Simulation summary

At the DD-PBE0 on HSE06 geometries level, the germanium–vacancy complex (Ge_Al–Vac_N) in wurtzite AlN (P6_3mc) (charge -3, spin 1/2, about Cs symmetry, nucleus: Al with 4 N at 1.83 to 2.02 Å, 2.77 Å from the atom with the most spin) (remark: the sign means little, as η is near 1) shows a quadrupole coupling constant C_Q(²⁷Al) of -8.91 MHz.